Zr4NiCu (#97), Nb_Zr center, 1 out of 16 by DFT-PBEsol => substitution energy 0.39 eV
SnSi3 (P3m1), Sb substituting for Si (site 3 of 9), 1 in 27 by PET-MAD-S 1.6 (machine-learned potential) => substitution energy 0.38 eV
MgCd2Te3 (#156), Sb_Te center (site 5 of 6), 1 out of 18 by DFT-PBEsol => substitution energy 2.12 eV
HfTa2Ge2 (#127), Ga_Ge center, 1 out of 12 by DFT-HSE06 (remark: doubtful: it includes the strain energy of another functional's geometry) => substitution energy -0.09 eV
Mo2CrS2Se4 (#156), As_Se center (site 2 of 4), 1 out of 16 by r2SCAN+rVV10 (remark: doubtful) => substitution energy 0.68 eV
YZr3N4 (#221), Sc_Zr center, 1 out of 12 by PET-OMAD-S (machine-learned potential) => substitution energy -0.30 eV
scandium monotelluride (ScTe) (#194), Se_Te center (site 2 of 2), 1 out of 16 by r2SCAN+D3(BJ) => substitution energy -0.69 eV
K2NiF4-type Ca2SiO4 (I4/mmm), Pd substituting for Si, 1 in 5 by DFT-HSE06 => substitution energy 8.45 eV